DFT results

crystal; symmetry; theory; remark; energy of mixing from SrS and SrSe in the Fm-3m structure [meV/atom]
Sr2SeS; P4/mmm; r²SCAN0; doubtful: it includes the strain energy of another functional's geometry; 14.05